{"compound": "solute Cr at a Σ = 3 (110) twist boundary in BCC Mo", "system": "solute coverage of one atom per 0.84 nm²", "method": "r²SCAN", "remark": "not checked against measurements", "surface segregation energy from a substitutional site in bulk Mo, solute at its most stable site on either fracture surface (negative if bound) [eV]": -0.36}
{"compound": "Zn-segregated Mo(110)/Ru(0001) coincidence interface", "system": "A = 1.05 nm² per solute, coincidence lattice of 15:16 surface meshes, azimuthal rotation 24.7°, Ru strained by 3% and 0.9%", "method": "r²SCAN", "remark": "not checked against measurements; an idealized interface, with no sites tried inside the Ru", "solute free-surface segregation energy, Mo fracture surface vs bulk Mo substitutional site (negative if favourable) [eV]": -1.03}
{"compound": "Ar-segregated Mo(001)/TiN(001) coincidence interface", "system": "one solute atom per 0.79 nm², with TiN strained -0.7% and -0.7% to fit a 8:9 surface-cell match at 45° rotation", "method": "r²SCAN", "remark": "not checked against measurements; an idealized interface, with no sites tried inside the TiN; a lower, rearranged form isn't counted", "E_seg^FS, solute from a bulk substitutional site in Mo to the TiN fracture surface (negative = binding) [eV]": -8.58}